LiTi2Cu4In (space group R-3m) by r²SCAN => energy of formation -0.07 eV/atom
LaPdAl (space group Pnma) by r²SCAN => net moment 0.00 μB/atom
BiVO4 (space group Cmc21) by GGA-PBE => density 6.73 g/cm³, energy above competing phases 126 meV/atom, cohesive energy 5.25 eV/atom; vs measured: BiVO4 (pucherite, Pbcn): density 6.57 g/cm³
KBr2Cl (space group P213) by r²SCAN => bulk modulus 11 GPa